First-principles data

At the DFT-r2SCAN level, Ru3CoY2 (space group R-3m) shows an atomic volume of 17.1 Å³ per atom.
At the r2SCAN, harmonic level, Pd3P (space group Pnma) shows a lowest optical phonon frequency ω_opt(Γ) in r2SCAN (< 0 if imaginary) of -9 cm-1, a highest Γ-point phonon frequency without LO-TO splitting (r2SCAN) of 407 cm-1, a DFT (r2SCAN) frequency of the lowest-lying period-doubling lattice mode (imaginary taken as negative) of 28 cm-1, a max. imag. phonon freq. (r2SCAN, listed as negative, 0 if none) of -9 cm-1 and a highest phonon frequency calculated with r2SCAN of 407 cm-1.
At the DFT-r2SCAN level, a NbHf5N6(131) slab (space group C2/m) shows a work function φ of 2.19 eV.
At the r2SCAN+U level, RaCuZnF7 (space group P21/c) shows a MFP above which phonons contribute half of κL at room temperature from the Boltzmann transport equation with r²SCAN+U of 36.4 nm and a Γ_4ph/Γ_total of heat-carrying phonons at room temperature (r2SCAN+U, BTE) of 6.3 %.
At the r2SCAN+DMFT at 600 K with a fixed double counting, paramagnetic, from the conductivity under 0.5 eV level, Ga6Fe6Sc (space group Immm) shows a DMFT plasma energy from the partial conductivity sum rule with a cutoff of 0.5 eV of 3.82 eV.
At the DFT-r2SCAN level, PtNi2B (space group Cmcm) shows a bulk modulus of 245 GPa.
At the DFT-r2SCAN level, Y4C7 (space group P21/c) shows an atomic volume of 14.5 Å³ per atom.
At the r2SCAN+U level, inverse spinel Ga2NiO4 (space group Imma) shows a G-modulus of 94 GPa and a modulus of elasticity of 245 GPa.
At the RPBE level, Zr6ScN8 (space group Fm-3m) (compare: mixture) shows a V_RPBE of 12.75 Å³ per atom and an energy of formation E_f at the RPBE level of -1.489 eV per atom.
According to DFT-r2SCAN, a PdCuF4(001) slab (space group P21/c) has a surface formation energy of 0.13 J/m^2.
At the optB86b-vdW level, K2CN2 (space group C2/m) shows an enthalpy of formation of -0.60 eV per atom.
According to DFT-r2SCAN, the (103) surface of SrNi2Ge2 (space group I4/mmm) (no spin) has a surface formation energy of 0.90 J/m^2.
At the HSE06 with spin-orbit coupling level, monoclinic NaSbS2 shows a difference between the direct and fundamental band gaps (HSE06+SOC) of 0.00 eV and a HSE06 band gap reduction due to spin-orbit coupling of 0.04 eV.
At the Boltzmann equation in r2SCAN, with Ag's mass set to 27 level, In2ZnAg2S5 (space group C2221) (temperature: 300, mass of: Ag, mass: 27.0) shows a directionally averaged κL at room temperature from the r2SCAN phonon BTE with one element's mass altered of 2.14 W/(m·K), a largest principal value of the r2SCAN BTE lattice thermal conductivity tensor at room temperature with the mass of one element artificially altered of 2.26 W/(m·K), a minimum over directions of the lattice thermal conductivity κl at room temperature from r2SCAN Boltzmann transport with mass substitution on one element of 2.01 W/(m·K), a κ_lat anisotropy ratio (max/min) at room temperature from the r2SCAN phonon BTE with mass substitution on a single element of 1.12, a direction-averaged κL at room temperature without isotope scattering (r2SCAN phonon BTE, modified atomic mass for one element) of 2.14 W/(m·K) and a r²SCAN BTE mode-averaged phonon linewidth normalized by frequency at room temperature with mass substitution on one element of 5.30 %.
At the r2SCAN+rVV10, harmonic level, Zn2Ba3As4 (space group C2/m) shows a DFT (r2SCAN) frequency of the lowest-lying period-doubling lattice mode (imaginary taken as negative) of 39 cm-1, a highest Γ-point phonon frequency without LO-TO splitting (r2SCAN) of 244 cm-1, a lowest optical phonon frequency ω_opt(Γ) in r2SCAN (< 0 if imaginary) of 60 cm-1, a mean vibrational frequency from the r²SCAN functional of 118 cm-1, a zero-point energy (ZPE) calculated with r2SCAN of 22.0 meV per atom and a band-edge frequency ratio f_upper/f_lower of the first phononic bandgap calculated with r2SCAN (1 if no gap exists) of 1.23.
At the DFT-r2SCAN level, Tl6Pd4K (space group I-42m) shows an enthalpy of formation of -0.21 eV per atom.
At the the Boltzmann equation for a metal (on r2SCAN's electron-phonon coupling, with PBEsol's spin-orbit correction) level, HfTaN (space group P3m1) shows an electron MFP at room temperature (r²SCAN, incl. SOC correction if any) of 13.8 nm, a phonon-limited electrical resistivity at room temperature of 21.64 micro-ohm cm, an electrical resistivity of a square nanowire 8 nm wide at room temperature (r2SCAN, with any SOC correction) of 42.3 micro-ohm cm, a τ_Drude (300 K, r2SCAN, SOC-corrected where applicable) of 20.1 fs, a r2SCAN electrical resistivity anisotropy ratio (max/min, including any SOC correction) of 1.72 and an electrical resistivity due to phonon scattering at room temperature in the direction of highest conductivity (r²SCAN plus any spin-orbit coupling correction) of 15.60 micro-ohm cm.
According to r2SCAN's bands fitted to HSE06's (with spin-orbit coupling), CdSbP (space group C2) has a bandgap of the input band structure (HSE06 with SOC) of 0.69 eV.
According to DFT-r2SCAN, a RuCoSrO5(110) slab (space group C2/c) has a surface formation energy of 0.95 J/m^2.
According to Boltzmann equation in the hybrid HSE06, Ti2VO4 (space group Fdd2) has a relative coherence contribution to the lattice thermal conductivity at room temperature (BTE, HSE06) of 4.96 % and a HSE06 average phonon linewidth-to-frequency ratio at room temperature of 1.4 %.
At the r2SCAN, with independent particles level, Co9Ge4H2 (space group Fmm2) (gap: HSE06, wavelength: 248, period: 100, width: 30, height: 150) shows a refractive index n of the film at 248 nm of 2.28 and a k_film(248 nm) of 2.00.
According to anisotropic Eliashberg theory in r2SCAN, Ag3Mg (space group I4/mmm) has an anisotropic Eliashberg Tc (r2SCAN) of 0.0 K.
At the DFT-r2SCAN level, a CuSc3Ge3(20-1) slab (space group C2/m) shows a work function φ of 3.27 eV.
At the r2SCAN's bands fitted to HSE06's (with spin-orbit coupling) level, hexagonal antiperovskite BiBa3N shows a bandgap of the input band structure (HSE06 with SOC) of 1.03 eV.